First-principles data

1. amorphous Ga-Zn oxide (Ga:Zn = 1:5), Ga atom (bonded to 4 O at 1.83 to 1.91 Å), defect-free, quenched sample 6: r2SCAN with semicore states (remark: such values missed their lab check; a learned potential made the glass) nuclear quadrupole coupling constant C_Q of ⁷¹Ga 7.8 MHz
2. the reaction Si2Cl6* → 2 SiCl3* on Si-terminated tetragonal MoSi2(112) precovered with 1.8 C6H6 per nm², 1.65 nm² cell: RPBE//rev-vdW-DF2 (remark: the clean surface's value is doubtful; only an estimate, as no saddle converged; the clean surface's cell may differ in width; further bonds break past the saddle) transition-state energy relative to that on the clean surface, both referenced to the gas phase 1.21 eV
3. the gas-phase ion-pair formation e⁻ + AlMe3(NMe3) → AlMe2(NMe3)⁺ + CH3⁻ + e⁻: CCSD(T)//ωB97X-D3(BJ) (remark: not checked against measurements) minimum energy thermochemically required for the reaction at 0 K 8.31 eV
4. the aqueous cleavage of the Ge-Si bond of Ge(SiH3)3-SiH3 (a cluster model of SiGe) by acid hydrolysis with H3O⁺, 3 further explicit waters, etchant at 1 mol/L, dissociative path: ωB97M-V/C-PCM//B3LYP-D4 (remark: this method missed its lab check; ωB97M-V's barriers for Ge and SiGe are far above those from measured etch rates) Gibbs free energy barrier at 25 °C (largest rise from the reactants or any preceding minimum) 208.1 kJ/mol, log10(k<sub>Eyring</sub>/s⁻¹) per bond at 25 °C with 1 mol/L etchant -23.7
5. AlN (0001) bearing three F atoms for each four Al atoms of the top layer, recoil ejection of AlF from the surface, one trajectory at a recoil energy of 13.7 eV, collective outward-normal kick to AlF including bridging ligands, 3 Al-N and 1 F-Al surface bonds, Al 1.81 Å below the highest atom, 1.00 nm² cell, 0 K, departing species defined as the kicked atoms and any ligands hanging on them, excluding any that split off: r2SCAN molecular dynamics height of the departing fragment above its starting position at 104.63 fs 3.53 Å, height of the departing fragment above its starting position at 127.31 fs 4.01 Å, height of the departing fragment above its starting position at 163.78 fs 4.50 Å
6. H<sub>3</sub>PO<sub>4</sub>-induced splitting of Si(GeH<sub>3</sub>)<sub>3</sub>-OH (SiGe model cluster) at its Si–O bond under aqueous conditions, 3 extra explicit H2O, [etchant] = 1 M, direct route, no adduct: LC-ωPBE-D3(BJ)/SMD//B3LYP-D4 (remark: this method missed its lab check) Gibbs free energy barrier at 25 °C (largest rise from the reactants or any preceding minimum) 63.6 kJ/mol, log10(k<sub>Eyring</sub>/s⁻¹) per bond at 25 °C with 1 mol/L etchant 1.7
7. NbB<sub>2</sub> (space group P6/mmm), Mg diffusing interstitially: RPBE on r2SCAN geometries (remark: not checked against measurements) migration barrier within the (001) plane 2.63 eV, migration barrier in all three dimensions 2.88 eV, transition-state solution energy of Mg, highest saddle, vs. elemental bulk Mg 12.07 eV, ΔE (true interstitial − most stable form, on a host atom's site) 2.24 eV, E<sub>m</sub> for the direct interstitial mechanism, solute never residing on a host site 0.39 eV
8. Ba-doped tetragonal (P42/nmc) HfO<sub>2</sub> with Ba on 6.25% of cation sites and compensating vacancies on 3.12% of O sites, -2% biaxial strain relative to the polar phase's (001) plane, lowest-energy orientation for this phase, one Hf<sub>30</sub>Ba<sub>2</sub>O<sub>62</sub> SQS cell: LDA (remark: not checked against measurements; the tetragonal cell is distorted, and is tetragonal only on average) direction-averaged optical permittivity 5.11
9. diffusion of the pair of substitutional P and a vacancy on Al sites along the (112)[1-10] symmetric tilt grain boundary in θ-CuAl2: PBEsol (remark: not checked against measurements; a lower path may exist) [11-1] migration barrier 1.13 eV
10. ZrSiO4 (space group I41/amd), vacancy of O, net spin 1 μB at charge +1 and 0 μB at charge 0: HISS (remark: one charge is never the lowest (negative U)) offset ΔQ of the potential energy curve minima for charge states +1 and 0 2.59 amu^½ Å, maximum displacement of any atom between the q = +1 and q = 0 geometries 0.25 Å
11. Si(110) surface with each topmost Si atom bonded to one H atom, etch step (*Si)(*SiH)2Si• + Cl2(g) → (*Si)(*SiH)2SiCl + Cl(g) (the dangling bond taking Cl from Cl2), periodic slab with a lateral area of 1.25 nm²: RPBE//r2SCAN+rVV10 (remark: not checked against measurements; other bonds change too) desorption energy of the gas-phase product 1.47 eV
12. clean zb ZnS(110) slab, etch step NF3(g) → F (on 1 Zn) + NF2 (on 1 S) (NF3 breaking its N-F bond), lateral cell area of 1.22 nm²: rev-vdW-DF2//r2SCAN+rVV10 (remark: not checked against measurements) reactant adsorption energy before reaction (negative means binding) -0.18 eV, reaction energy with the separated reactants as the zero of energy -0.32 eV
13. initially unpassivated molybdenum (211) surface with bromine adsorbed to an areal density of 6.2 atoms/nm², lateral cell area of 0.97 nm²: rev-vdW-DF2//r2SCAN+rVV10 (remark: r2SCAN+rVV10 missed its lab check on level shifts; r2SCAN+rVV10's magnetism here may be an artefact) work function Φ 4.81 eV, work function change relative to the unmodified surface 0.46 eV
14. the reaction AlH2(Cp)* → AlH(Cp)* + H* on Al/Co-terminated CoAl(110): optB88-vdW//rev-vdW-DF2 (remark: the same calculation in rev-vdW-DF2 missed its lab check; an adsorbate's ring lies on the surface, and has nearly left its metal) forward activation barrier from the adsorbed reactant 0.05 eV
15. N diffusion along the (21-31) twin boundary in hcp Ru: r2SCAN (remark: this method missed its lab check) activation energy Q for diffusion parallel to [-12-1-3], incl. any defect formation 0.56 eV, activation energy including any defect formation (in the plane, perpendicular to [-12-1-3]) 1.31 eV, activation energy in the easiest direction minus the bulk value -0.44 eV, activation energy of the triple product sδD_gb minus that of bulk diffusion (easiest direction) -2.14 eV
16. (2×1) Si<sub>0.5</sub>Ge<sub>0.5</sub>(100) with one hydrogen atom chemisorbed on each atom of the surface dimers, etch step (*Ge)2(*SiH)Ge• + CH2F2(g) → (*Ge)2(*SiH)GeF + CH2F(g) (the dangling bond taking F from CH2F2), periodic slab with a lateral area of 1.22 nm²: r2SCAN+rVV10 (remark: its k-points omit Γ, so the gap may be too wide; one random arrangement of the alloy) slab LUMO energy vs. vacuum after reaction, with any gas-phase product removed -3.73 eV